Calculated properties

## Bi2 C2 Ga1 In1 O2 (P3m1, trigonal)
WC results
direction-averaged hole mass m$_{h}$ (harmonic mean): 0.289 m0